formula	space group	case	functional	density of states within about 0.4 eV of the Fermi level [states/eV per atom]
ScPdGa4	P21/m	Cd substituting for Ga (10-fold site), 1 in 16	r²SCAN	0.296
Ba4Sc3O10	I4/mmm	La substituting for Ba (12-fold site), 1 in 8	MS-PBEl	0.895